Simulation summary

Calculations on a surface O atom (bonded to Ir, and to Si of the adsorbate; 0.8 Å above the adsorbate-free surface's top heavy atom) beside intact adsorbed SiCl2 on Ir(111), with a quarter layer of O in fcc hollows (2×2) (coverage 0.98 per nm²) with r2SCAN+rVV10 (remark: a bond of the surface opens) yield a d(O–Ir) of 2.05 angstrom and a bond length between surface O and adsorbate Si of 1.62 angstrom.